Simulation summary

BiCdO2Cl (P21/m) was studied in B3LYP (remark: it relaxed far from the starting structure), where its energy of formation equals -1.28 eV/atom.